Crystal  System  Theory  Remark  N 1s core-level shift (CLS) referenced to the ideal bulk crystal [eV]
aluminum nitride  Sc–H complex (Sc_Al–H_i), charge +1, atom: N with 1 H at 1.03 Å, 3 Al at 1.96 to 1.99 Å and 1 Sc at 2.13 Å, 1.0 Å from the defect  PBEsol ΔSCF on r²SCAN geometries  such values missed their lab check  1.99